Simulation summary

Calculations on a neutral bismuth vacancy (V(Bi)) in a sheet of ZnBi2F12 (supercell of 30 atoms) with LDA (remark: doubtful) yield an electron affinity of 9.96 eV.
With rVV10, we obtain for a nanosheet of LiZnCl3 (No. 36) (3 monolayers) an electron affinity of 3.78 eV.
With HSEsol, we obtain for a nanosheet of Ga6Te5Se (No. 8) (1-layer slab) (remark: doubtful) an electron affinity of 3.40 eV.
Calculations on the Sr2CeO4(100) surface (No. 55) (6.1 Å thick film) with PBEsol yield an electron affinity of 2.75 eV.
Calculations on a nanosheet of Sn3S4Se2 with r²SCAN (remark: doubtful) yield an electron affinity of 5.08 eV.
With optB88-vdW, we obtain for a (010) film of Li2TlCl3 (about 8 Å thick (on the ordered crystal's own axes), with Cs for the outermost Tl) an electron affinity of 1.85 eV.
With PBEsol, we obtain for the (100) surface of In4S3Se3 (C2) (4.9 Å film) an electron affinity of 5.27 eV.
With PBEsol, we obtain for the Tl2SeBr6(101) surface (No. 87) (17.7 Å thick film) an electron affinity of 4.79 eV.
Calculations on the tetragonal BaO2(100) surface (15.1 Å thick film) with HSE06 yield an electron affinity of 1.24 eV.
Calculations on a sheet of InSnTe with LDA yield an electron affinity of 4.83 eV.
With mBEEF, we obtain for the Cd2HgTe3(010) surface (No. 31) (13.8 Å thick film) an electron affinity of 4.31 eV.
With LDA, we obtain for the InAl3As3Sb(010) surface (No. 8) (6.3 Å thick film) an electron affinity of 4.94 eV.
With HSE06, we obtain for the Pb2Ti3O8(110) surface (No. 12) (16.0 Å thick film) an electron affinity of 2.46 eV.
With SCAN+rVV10, we obtain for the SrSnF6(001) surface (No. 225) (17.5 Å thick film) an electron affinity of 3.63 eV.
Calculations on the Al2B2N3As(010) surface (No. 8) (6.6 Å thick film) with optB88-vdW yield an electron affinity of 3.69 eV.
Calculations on the AgPbAsS3(001) surface (No. 14) (10.9 Å thick film) with TASK yield an electron affinity of 3.02 eV.
With PBEsol, we obtain for the Cs2CaCdI6(10-10) surface (No. 164) (7.1 Å thick film) an electron affinity of 2.81 eV.
With r2SCAN+D3(BJ)-ATM, we obtain for the K2SrZn2S4(010) surface (No. 12) (6.0 Å thick film) an electron affinity of 0.68 eV.
With PBEsol+D3(BJ), we obtain for the RbSnCl3(100) surface (No. 11) (10.9 Å thick film) an electron affinity of 2.63 eV.
Calculations on the ordered Sn0.2Ge0.8(101) surface (No. 88) (9.9-Å-thick slab passivated with hydrogen) with LDA yield an electron affinity of 3.45 eV.
Calculations on the (101) surface of Ti2TaNi2Al5 (P4/mbm) (3.6 Å film) with r²SCAN yield an electron affinity of 4.05 eV.
With vdW-DF3-opt2, we obtain for the YSc2In2N5(110) surface (No. 139) (4.6 Å thick film) an electron affinity of 3.92 eV.